Q: What does DFT (PBEsol) give for a neutral Zr-on-vanadium antisite defect (Zr$_{V}$) in ZrVSe$_{4}$ in P2$_{1}$, monoclinic (24-atom supercell, referenced to the pure elements)?
A: The defect formation enthalpy ΔH$_{f}$ is -2.06 eV.

Task: estimate the r2SCAN meta-GGA result for a neutral vacancy on the Pt sublattice (V$_{Pt}$) (3-fold site) in Pt$_{2}$S$_{3}$ in R-3m, rhombohedral (40-atom host supercell, Pt-rich regime) (remark: doubtful: it includes the strain energy of another functional's geometry).
Answer: defect formation enthalpy ΔH$_{f}$ 2.47 eV

Task: estimate the HSE06 hybrid DFT result for a neutral vacancy on the Bi sublattice (V$_{Bi}$) in Hf$_{3}$Zr$_{3}$GaBi$_{2}$ in P-62m, hexagonal (27-atom supercell, referenced to the pure elements) (remark: doubtful: it includes the strain energy of another functional's geometry).
Answer: defect formation enthalpy ΔH$_{f}$ 4.33 eV

Task: estimate the DFT (PBEsol) result for a neutral vacancy on the Pt sublattice (V$_{Pt}$) in Mg$_{4}$YPt$_{2}$ in P4$_{2}$/mnm, tetragonal (28-atom supercell, referenced to the pure elements).
Answer: defect formation enthalpy ΔH$_{f}$ 2.52 eV

Q: What does r2SCAN meta-GGA give for a neutral vacancy on the Au sublattice (V$_{Au}$) in CsK$_{3}$Au$_{2}$Sb$_{2}$ in Pm, monoclinic (32-atom supercell, referenced to the pure elements) (remark: doubtful)?
A: The defect formation enthalpy ΔH$_{f}$ is 1.31 eV.

Q: What does r²SCAN+SOC give for a neutral C interstitial in Sc2ZrGa9 in P4/mmm (48-atom cell, from the pure elements) (remark: doubtful: it includes the strain energy of another functional's geometry)?
A: The defect formation enthalpy ΔH$_{f}$ is 1.90 eV.

Task: estimate the BEEF-vdW result for a neutral vacancy on the Ag sublattice (V$_{Ag}$) in Pd$_{2}$AgB in R3m, rhombohedral (28-atom supercell, referenced to the pure elements) (remark: doubtful: it includes the strain energy of another functional's geometry).
Answer: defect formation enthalpy ΔH$_{f}$ 0.96 eV

Task: estimate the PET-OMat-S (machine-learned potential) result for a neutral Ti-on-Te antisite defect (Ti$_{Te}$) in Na$_{2}$TiTeO$_{6}$ in R-3, rhombohedral (40-atom supercell, referenced to the pure elements).
Answer: defect formation enthalpy ΔH$_{f}$ -3.25 eV